First-principles data

titanium nitride Ti2N (#136), vacancy-mediated chromium diffusion, on Ti's site, paired with a vacancy of Ti
functional: r2SCAN meta-GGA
transition-state chromium magnetic moment: 2.25 μ_B
defect relaxation volume in the saddle-point configuration: -4.7 Å^3
shortest Cr–N separation in the transition-state geometry: 2.00 Å

NbB2 (P6/mmm), added Cr atom, having taken the site of one B, which it pushed off
functional: r2SCAN meta-GGA
Cr magnetic moment: 0 μ_B
relaxation volume ΔV_rel: 19.3 Å^3
nearest Cr–B separation: 1.95 Å